Relaxed structures from a DFT study of In on Al's site at the Al core of the 90° Shockley partial in AlAs (F-43m)

They can include metastable forms and reference structures, such as a clean host or a free molecule. Learned potentials proposed many of the starting structures, and made any amorphous part.

The defect in the dipole's cell (Al287As288In), relaxed in r2SCAN:
576
Lattice="19.6482 -19.728 0.0167 22.0094 19.728 -0.0284 0 0 16.0645" pbc="T T T"
As 15.679 -13.555 0.011
Al 18.007 -12.732 0.011
As 10.991 -10.263 0.023
As 17.978 -10.268 0.008
Al 20.302 -9.449 0.006
As 20.341 -6.986 0.006
Al 22.66 -6.16 0.003
Al 29.537 -6.215 0.022
Al 8.611 -6.128 0.017
As 36.276 -3.798 -0.006
As 8.517 -3.675 0.016
As 22.795 -3.695 0
As 29.604 -3.746 0.018
Al 3.813 -2.864 0.009
Al 18.215 -2.868 0
Al 1.097 0.417 0.013
Al 7.932 0.398 0.038
As 35.472 2.834 0.01
As 21.204 2.877 -0.004
Al 23.53 3.717 -0.006
Al 37.797 3.711 -0.014
Al 16.707 3.752 -0.009
As 30.654 6.12 0.04
As 16.757 6.195 0.007
As 23.638 6.175 0
Al 19.052 7.001 0.001
Al 25.967 6.991 0.006
Al 32.99 6.977 0.005
As 12.154 9.42 -0.01
As 19.068 9.453 0.006
As 26.001 9.454 0.001
Al 14.456 10.213 0.029
Al 21.368 10.283 -0.003
Al 28.328 10.281 0.013
As 21.323 12.743 -0.007
As 28.299 12.745 -0.005
Al 16.719 13.48 -0.002
Al 23.631 13.568 -0.011
As 23.51 16.027 -0.024
Al 18.882 16.829 -0.022
As 3.433 -0.418 0.071
Al 30.637 3.638 0.101
As 14.429 12.661 0.075
Al 31.92 -3.019 0.231
Al 14.001 0.593 0.231
As 32.476 -0.61 0.745
Al 11.674 0.553 1.318
As 34.777 -0.616 1.751
As 11.039 2.887 1.805
As 12.261 -3.577 1.855
As 28.853 -0.472 1.943
Al 24.377 0.431 1.935
Al 13.27 3.791 1.946
Al 8.702 7.038 1.94
As 16.973 -16.842 2.014
Al 19.287 -16.013 2.018
As 19.173 -13.556 2.016
As 26.064 -13.53 1.994
Al 14.48 -12.758 2.021
Al 21.485 -12.737 2.015
As 14.477 -10.276 2.014
As 21.452 -10.277 2.012
As 28.329 -10.253 1.986
Al 30.652 -9.522 2.008
Al 9.83 -9.396 2.036
Al 16.815 -9.446 2.018
Al 23.759 -9.449 2.011
As 30.642 -7.087 2.015
As 16.858 -6.977 2.021
As 23.789 -6.991 2.009
As 9.843 -6.906 2.024
Al 19.196 -6.159 2.015
Al 26.097 -6.181 2.006
Al 12.194 -6.059 1.952
As 5.028 -3.672 2.026
As 19.334 -3.696 2.018
As 26.197 -3.718 2.001
Al 35.149 -3.048 2.019
Al 21.673 -2.859 2.004
Al 28.503 -2.932 2.017
Al 14.705 -2.816 1.984
As 22.029 -0.409 1.986
Al 17.554 0.408 2.033
Al 39.319 0.434 1.969
As 4.201 2.866 1.988
As 17.776 2.869 2.007
As 24.7 2.881 1.992
Al 34.198 3.59 2.022
Al 6.463 3.748 1.95
Al 20.076 3.705 2.009
Al 27.064 3.685 2.003
As 34.15 6.086 2.004
As 13.295 6.228 2.005
As 20.181 6.165 2.01
As 27.144 6.154 2.01
Al 15.605 6.985 2.014
Al 22.488 7.001 2.009
As 15.614 9.43 2.032
As 22.522 9.463 2.008
As 29.517 9.451 2.022
Al 17.909 10.251 2.015
Al 24.839 10.291 2.008
As 17.868 12.706 2.017
As 24.809 12.755 2.001
Al 20.157 13.547 2.002
Al 27.131 13.593 2.005
As 20.036 16.007 1.987
Al 22.324 16.85 1.983
As 21.986 19.305 1.986
Al 32.933 -6.308 2.124
Al 7.356 -2.799 2.057
As 15.281 -0.423 2.064
Al 4.643 0.422 2.053
Al 29.488 6.966 2.051
As 7.022 -0.353 2.176
As 31.767 2.785 2.156
As 32.89 -3.871 2.267
Al 31.082 0.415 2.479
As 11.792 -0.388 3.663
Al 11.204 -2.761 3.926
As 38.114 -0.422 3.919
Al 27.706 0.419 3.899
Al 35.737 0.419 3.888
As 20.437 -16.851 4.025
Al 22.74 -16.026 4.028
As 15.677 -13.564 4.023
As 22.628 -13.569 4.023
Al 18.006 -12.738 4.023
Al 24.927 -12.744 4.017
As 10.993 -10.273 4.035
As 17.981 -10.276 4.02
As 24.884 -10.291 4.017
Al 20.303 -9.455 4.019
Al 27.185 -9.49 4.009
Al 13.318 -9.398 4.014
As 20.345 -6.994 4.017
As 27.184 -7.05 4.015
As 13.339 -6.91 3.993
Al 29.5 -6.339 4.024
Al 22.66 -6.162 4.015
Al 15.699 -6.121 4.026
Al 8.685 -6.007 4.035
As 29.492 -3.918 4.009
As 36.284 -3.769 4.049
As 15.804 -3.655 4.035
As 22.789 -3.702 4.01
As 8.714 -3.492 4.039
Al 3.793 -2.873 4.025
Al 18.188 -2.851 4.022
Al 25.105 -2.875 4.005
As 3.443 -0.42 4.018
As 25.406 -0.419 3.976
Al 1.123 0.424 3.999
Al 14.091 0.391 4.032
Al 20.926 0.423 4.027
As 28.217 2.843 4.033
As 7.429 2.948 4.006
As 14.327 2.864 3.96
As 21.217 2.876 4.012
As 35.45 2.861 4.009
Al 16.626 3.685 4.005
Al 23.543 3.713 4.004
Al 37.793 3.703 3.987
In 9.875 3.788 3.953
As 16.723 6.145 4.02
As 23.652 6.177 4.011
As 9.854 6.381 3.966
Al 12.176 7.044 4.009
Al 19.025 6.971 4.016
Al 25.98 7.004 4.015
Al 32.992 6.965 4.019
As 19.054 9.429 4.019
As 12.163 9.477 4.017
As 26.024 9.476 4.013
Al 14.475 10.219 4.048
Al 21.355 10.269 4.015
Al 28.355 10.323 4.022
As 21.314 12.729 4.01
As 28.361 12.808 4.008
Al 16.726 13.502 4.033
Al 23.62 13.559 4.006
As 23.496 16.017 3.994
Al 18.881 16.853 3.986
As 18.587 -0.41 4.08
As 30.65 6.113 4.083
As 14.453 12.653 4.092
Al 30.624 3.631 4.151
Al 31.702 -3.044 4.27
Al 8.027 0.587 4.286
As 31.19 -0.624 4.804
Al 10.361 0.572 5.392
As 28.879 -0.617 5.78
As 34.806 -0.48 5.928
Al 39.3 0.423 5.937
As 16.953 -16.851 6.026
Al 19.275 -16.024 6.032
As 19.164 -13.565 6.033
As 26.06 -13.524 6.041
Al 14.514 -12.719 6.031
Al 21.479 -12.745 6.032
As 14.493 -10.25 6.019
As 21.443 -10.285 6.03
As 28.33 -10.249 6.031
Al 23.75 -9.459 6.023
Al 30.648 -9.5 6.046
Al 9.831 -9.401 6.042
Al 16.828 -9.438 6.027
As 16.871 -6.977 6.02
As 23.774 -7.004 6.025
As 9.842 -6.91 6.039
Al 19.205 -6.16 6.024
Al 26.082 -6.211 6.026
Al 12.191 -6.06 6.021
As 26.158 -3.759 6.022
As 5.003 -3.707 6.024
As 19.343 -3.702 6.019
As 12.249 -3.573 6.022
Al 28.467 -3.038 6.006
Al 21.68 -2.864 6.02
Al 35.125 -2.945 6.039
Al 7.319 -2.823 6.035
As 22.045 -0.417 6.027
Al 24.36 0.443 6.004
As 4.19 2.873 6.04
As 17.751 2.866 6.018
As 24.685 2.891 6.019
Al 13.298 3.721 5.994
Al 20.065 3.694 6.014
Al 27.036 3.708 6.019
As 13.289 6.176 6.002
As 20.174 6.157 6.022
As 27.135 6.171 6.029
As 34.197 6.164 6.026
Al 8.703 7.038 6.003
Al 15.593 6.968 6.03
Al 22.485 6.99 6.018
As 22.518 9.452 6.021
As 29.512 9.466 6.036
Al 17.909 10.236 6.029
Al 24.835 10.277 6.02
As 17.877 12.688 6.029
As 24.798 12.737 6.013
Al 20.158 13.552 6.016
Al 27.118 13.568 6.01
As 20.036 16.016 5.998
Al 22.326 16.857 6
As 22.002 19.316 5.974
As 30.641 -7.061 6.055
Al 32.943 -6.299 6.112
Al 14.664 -2.792 6.061
As 6.738 -0.43 6.12
Al 4.47 0.412 6.068
Al 17.381 0.419 6.07
As 11.052 2.847 6.055
Al 34.275 3.7 6.052
Al 6.459 3.753 6.052
Al 29.477 6.988 6.066
As 15.61 9.417 6.053
As 32.908 -3.858 6.199
As 14.994 -0.346 6.18
As 31.944 2.836 6.175
Al 32.594 0.457 6.49
As 10.214 -0.43 7.694
Al 10.836 -2.802 7.943
Al 27.946 0.423 7.916
Al 35.961 0.4 7.888
As 20.417 -16.855 8.047
As 15.679 -13.556 8.043
As 22.628 -13.561 8.043
Al 18.007 -12.732 8.043
Al 24.919 -12.701 8.035
As 17.978 -10.269 8.039
As 24.895 -10.25 8.035
Al 13.327 -9.425 8.032
Al 20.302 -9.45 8.038
Al 27.201 -9.442 8.036
As 13.369 -6.954 8.007
As 20.342 -6.987 8.037
As 27.225 -6.989 8.039
Al 22.661 -6.16 8.035
Al 15.719 -6.146 8.03
As 36.276 -3.798 8.026
As 15.854 -3.691 8.024
As 22.795 -3.696 8.031
Al 3.812 -2.865 8.043
Al 18.214 -2.868 8.03
Al 25.116 -2.861 8.024
As 18.588 -0.426 8.023
As 25.565 -0.415 7.953
As 38.262 -0.434 7.975
Al 1.095 0.417 8.048
Al 20.905 0.425 8.012
As 35.472 2.833 8.043
As 7.628 2.872 8.013
As 21.203 2.877 8.026
As 28.247 2.863 8.005
As 14.431 3.017 8.028
Al 23.53 3.717 8.025
Al 37.797 3.711 8.019
Al 9.886 3.759 7.977
Al 16.709 3.759 8.037
As 9.854 6.205 7.983
As 16.759 6.201 8.04
As 23.638 6.174 8.032
Al 12.16 6.978 8.012
Al 19.054 7.004 8.033
Al 25.967 6.991 8.038
Al 32.99 6.977 8.037
As 12.154 9.419 8.022
As 19.069 9.455 8.04
As 26 9.453 8.034
Al 21.368 10.284 8.03
Al 28.327 10.279 8.045
As 21.323 12.743 8.026
As 28.297 12.742 8.028
Al 16.719 13.48 8.031
Al 23.63 13.568 8.022
As 23.51 16.026 8.009
Al 18.882 16.829 8.01
Al 22.714 -16.023 8.056
As 10.991 -10.264 8.055
Al 29.537 -6.215 8.057
Al 8.61 -6.132 8.051
As 8.515 -3.68 8.054
As 29.604 -3.747 8.052
As 3.429 -0.419 8.107
Al 7.927 0.394 8.076
Al 30.637 3.638 8.132
As 30.654 6.12 8.072
Al 14.456 10.213 8.061
As 14.429 12.661 8.107
Al 31.92 -3.019 8.264
Al 13.981 0.62 8.277
As 32.476 -0.611 8.778
Al 11.653 0.602 9.384
As 34.777 -0.618 9.784
As 12.264 -3.583 9.892
As 16.969 -16.843 10.048
As 19.171 -13.556 10.05
As 26.063 -13.528 10.024
Al 21.483 -12.735 10.049
As 14.477 -10.277 10.046
As 21.449 -10.276 10.045
As 28.335 -10.278 10.03
Al 30.65 -9.528 10.043
Al 16.814 -9.447 10.048
Al 23.756 -9.448 10.045
As 30.641 -7.092 10.049
As 23.788 -6.99 10.042
Al 19.196 -6.16 10.046
Al 26.095 -6.179 10.043
Al 12.195 -6.064 9.986
As 19.335 -3.697 10.048
As 26.196 -3.716 10.035
Al 21.673 -2.859 10.035
Al 14.707 -2.817 10.015
As 28.853 -0.472 9.976
As 22.03 -0.409 10.016
Al 24.378 0.432 9.965
Al 39.316 0.433 10.003
As 4.222 2.868 10.033
As 10.974 2.927 9.968
As 17.785 2.868 10.043
As 24.702 2.881 10.023
Al 20.083 3.706 10.042
Al 27.065 3.686 10.035
Al 6.487 3.751 9.996
Al 13.24 3.791 10.005
As 34.149 6.086 10.036
As 13.296 6.228 10.038
As 20.182 6.165 10.042
As 27.144 6.154 10.042
Al 8.713 7.008 9.99
Al 15.605 6.984 10.047
Al 22.49 7.002 10.041
As 22.523 9.463 10.04
Al 17.907 10.25 10.048
Al 24.84 10.291 10.041
As 17.866 12.705 10.049
As 24.81 12.755 10.034
Al 20.155 13.546 10.035
Al 27.131 13.594 10.038
As 20.035 16.005 10.02
Al 22.323 16.849 10.016
As 21.983 19.303 10.019
Al 19.282 -16.013 10.055
Al 14.479 -12.758 10.052
Al 9.831 -9.398 10.068
As 16.858 -6.978 10.051
As 9.844 -6.908 10.057
As 5.029 -3.671 10.059
Al 35.148 -3.05 10.051
Al 28.503 -2.931 10.051
Al 7.356 -2.794 10.093
As 15.276 -0.422 10.088
Al 4.638 0.422 10.088
Al 17.552 0.408 10.061
Al 34.196 3.59 10.054
Al 29.488 6.966 10.083
As 15.612 9.429 10.065
As 29.517 9.45 10.054
Al 32.932 -6.312 10.157
As 7.016 -0.346 10.215
As 31.766 2.785 10.188
As 32.89 -3.874 10.299
Al 31.082 0.415 10.512
As 11.803 -0.393 11.7
Al 27.705 0.42 11.931
Al 35.735 0.418 11.92
Al 24.928 -12.745 12.048
As 24.883 -10.292 12.049
Al 27.186 -9.496 12.041
Al 13.319 -9.401 12.047
As 27.183 -7.054 12.048
As 20.343 -6.993 12.049
As 13.341 -6.913 12.026
Al 22.658 -6.161 12.047
As 29.491 -3.92 12.041
As 22.788 -3.701 12.042
Al 25.103 -2.872 12.038
Al 11.207 -2.762 11.959
As 25.405 -0.417 12.009
As 38.111 -0.425 11.952
Al 1.119 0.422 12.032
As 14.335 2.861 11.995
As 21.224 2.876 12.044
As 35.447 2.86 12.042
As 7.561 3.012 12.031
Al 16.631 3.685 12.038
Al 23.548 3.714 12.036
Al 37.789 3.703 12.02
Al 9.863 3.783 11.979
As 9.855 6.229 11.993
As 23.654 6.178 12.044
Al 12.154 7.01 12.042
Al 19.026 6.971 12.048
Al 25.981 7.005 12.047
As 26.025 9.477 12.045
Al 21.355 10.269 12.048
As 21.314 12.729 12.042
As 28.362 12.81 12.04
Al 23.62 13.558 12.038
As 23.495 16.016 12.026
Al 18.878 16.849 12.018
As 20.438 -16.851 12.057
Al 22.742 -16.025 12.061
As 15.676 -13.564 12.056
As 22.628 -13.568 12.055
Al 18.004 -12.737 12.055
As 10.993 -10.274 12.068
As 17.979 -10.276 12.053
Al 20.301 -9.454 12.052
Al 29.499 -6.342 12.056
Al 15.701 -6.124 12.057
Al 8.686 -6.006 12.067
As 36.281 -3.775 12.081
As 15.808 -3.659 12.063
As 8.716 -3.49 12.072
Al 3.791 -2.873 12.057
Al 18.191 -2.853 12.053
As 3.438 -0.422 12.051
As 18.59 -0.412 12.106
Al 14.1 0.389 12.063
Al 20.929 0.422 12.056
As 28.217 2.843 12.065
As 16.724 6.145 12.053
As 30.65 6.113 12.115
Al 32.992 6.964 12.052
As 12.148 9.448 12.05
As 19.054 9.428 12.051
Al 14.462 10.202 12.08
Al 28.356 10.324 12.054
As 14.446 12.64 12.124
Al 16.719 13.495 12.066
Al 30.623 3.631 12.183
Al 31.702 -3.046 12.302
Al 8.042 0.612 12.302
As 31.19 -0.625 12.836
Al 10.368 0.598 13.398
As 28.878 -0.617 13.812
As 10.986 2.93 13.948
Al 28.466 -3.038 14.037
As 34.805 -0.482 13.96
Al 24.36 0.444 14.037
Al 39.298 0.421 13.969
As 17.763 2.863 14.045
Al 13.274 3.719 14.011
Al 20.073 3.695 14.045
As 13.291 6.173 14.035
Al 8.714 7.005 14.014
As 24.801 12.74 14.045
Al 20.157 13.551 14.048
Al 27.121 13.572 14.042
As 20.035 16.015 14.03
Al 22.325 16.856 14.031
As 22 19.315 14.006
As 16.95 -16.852 14.056
Al 19.271 -16.024 14.06
As 19.163 -13.564 14.065
As 26.061 -13.527 14.072
Al 14.513 -12.72 14.064
Al 21.478 -12.744 14.063
As 14.493 -10.251 14.052
As 21.441 -10.284 14.061
As 28.336 -10.276 14.05
Al 23.749 -9.46 14.054
Al 30.646 -9.507 14.076
Al 9.831 -9.401 14.075
Al 16.827 -9.438 14.06
As 30.639 -7.066 14.086
As 16.87 -6.977 14.053
As 23.773 -7.004 14.057
As 9.843 -6.91 14.071
Al 32.941 -6.303 14.143
Al 19.205 -6.159 14.057
Al 26.08 -6.209 14.054
Al 12.193 -6.063 14.053
As 26.156 -3.757 14.053
As 5.007 -3.701 14.056
As 19.343 -3.702 14.052
As 12.256 -3.577 14.051
Al 21.68 -2.864 14.053
Al 35.124 -2.947 14.071
Al 7.322 -2.809 14.062
Al 14.671 -2.8 14.09
As 6.747 -0.41 14.136
As 22.045 -0.417 14.059
Al 4.473 0.412 14.096
Al 17.393 0.416 14.098
As 4.212 2.874 14.058
As 24.686 2.892 14.053
Al 27.037 3.709 14.052
Al 34.274 3.7 14.085
Al 6.487 3.751 14.065
As 20.176 6.157 14.054
As 27.135 6.172 14.062
As 34.197 6.164 14.059
Al 15.594 6.966 14.063
Al 22.487 6.991 14.051
Al 29.477 6.989 14.098
As 15.608 9.415 14.085
As 22.52 9.453 14.053
As 29.512 9.466 14.069
Al 17.907 10.234 14.06
Al 24.837 10.279 14.052
As 17.875 12.686 14.061
As 32.907 -3.861 14.23
As 15.014 -0.357 14.202
As 31.943 2.836 14.207
Al 32.594 0.457 14.522
As 10.214 -0.424 15.689
Al 27.945 0.423 15.948
Al 35.961 0.4 15.92
Al 9.884 3.764 15.947
Al 27.201 -9.443 16.049
As 13.369 -6.953 16.041
Al 10.837 -2.796 15.961
As 25.564 -0.415 15.985
As 38.262 -0.434 16.008
Al 20.906 0.425 16.046
As 7.63 2.875 16.045
As 28.247 2.863 16.038
As 14.432 2.997 16.031
As 9.853 6.209 16.017
Al 12.16 6.979 16.042
As 20.419 -16.855 16.07
Al 22.716 -16.024 16.069
As 22.629 -13.561 16.071
Al 24.921 -12.703 16.066
As 24.895 -10.252 16.064
Al 13.327 -9.425 16.065
As 27.225 -6.99 16.063
Al 15.72 -6.147 16.064
As 15.855 -3.691 16.059
Al 25.116 -2.861 16.056
As 18.59 -0.426 16.058
